Ag2GaAlTe4 (No. 82) was studied in r2SCAN, where its magnetization M equals 0.0 μB per atom.